As4GeSiZn2 in I-42m, no. 121 | HSE06 hybrid DFT | calculated energy band gap 0.45 eV
SZn in P63mc, no. 186 | HSE06 hybrid DFT | calculated energy band gap 3.38 eV [experiment: SZn (zincblende, F-43m): band gap = 3.7 eV (300 K)]